HISS run on alpha-quartz SiO2 (space group P3221), Pt on Si's site, net spin 1 μB at charge +1 and 2 μB at charge 0 (remark: the spin is unsure; a lower electronic state was found; such barriers missed their lab check, and real ones can be far lower) finished: Marcus capture barrier (hole capture at charge 0) = 0.04 eV
HSE06 (partly with r²SCAN force constants) + T-matrix and Boltzmann transport run on 3C-SiC (space group F-43m), Mn on Si's site, charge +1, 2 unpaired electrons, no free-carrier scattering, 1e20 defects/cm³ (remark: the same calculation in r2SCAN missed its lab check on dopants that give free carriers; the defect's scattering is probably a little low; leaves out scattering by the defect's spin or reorientation; may not be converged in the phonon mesh; from a small supercell, whose images affect the defect strongly) finished: lattice thermal conductivity at 200 K = 431 W/(m K), lattice thermal conductivity at 400 K = 214 W/(m K), lattice thermal conductivity at 600 K = 149 W/(m K)
RPBE on rescaled rev-vdW-DF2 geometries run on substitutional Ga impurity at a lattice site 4.6 Å beneath the (111) surface of Pt (remark: the same calculation in rev-vdW-DF2 missed its lab check on pure metals) finished: substitution energy (Ga taken from gaseous GaH3 minus 3/2 H2, Pt returned to solid Pt) = -2.87 eV
PBEsol on rescaled r²SCAN geometries run on TaP (space group I41md, No. 109), substrate-free layer, 0.43 nm thick, parallel to the (112) plane, 4 atomic layers thick, inequivalent surfaces, Ta termination on top finished: density of states at the Fermi level = 0.0916 states/(eV atom)